| Crystal | Symmetry | Theory | Remark | Formation energy [eV per atom] |
|---|---|---|---|---|
| ordered ZrTe₀.₇₅Se₀.₂₅ | I4mm, no. 107 | r2SCAN+D3(BJ)-ATM | - | -1.12 |
| Cu2HgTe2 | Pmmn | SG4 | - | 0.03 |
| ordered BaZr₀.₅Hf₀.₅O₃ | P4/mmm, no. 123 | r²SCAN | - | -3.63 |
| Sn2GeSi7 | R3m | WC | doubtful: it includes the strain energy of another functional's geometry | 0.12 |
| Cd4HgS5 | I-4m2 | r²SCAN | - | -0.70 |
| ordered RaSr₀.₅Ca₀.₅Br₄ | C2/m, no. 12 | GGA-PBEsol | - | -2.26 |
| CdAl₃N | Pm3̄m, no. 221 | TM | - | 0.12 |
| Ba4PBr5 | Immm | DFT-LDA | doubtful: it includes the strain energy of another functional's geometry | -2.28 |
| Rb₂FeIr₃As₄ | C222, no. 21 | PET-OMat-S (machine-learned potential) | - | -0.42 |
| Mo₃Ru₂Cu₃ | P4̄m2, no. 115 | PET-OMat-S (machine-learned potential) | - | 0.21 |
| HfZrMoRh | P4mm, no. 99 | optB88-vdW | - | -0.52 |
| Sr₅MgSe₆ | C2/m, no. 12 | PET-MAD-S 1.6 (machine-learned potential) | - | -2.20 |